DFT results

Calculations on gaseous CH2(SiH3)2⁺ (doublet, cation of: 1,3-disilapropane) with ωB97X-D3(BJ) yield a shortest distance between bonded silicon and hydrogen atoms of 1.468 Å, a largest silicon–hydrogen bond length of 1.488 Å, a C–Si bond length of 1.983 Å and a C–H bond length of 1.090 Å.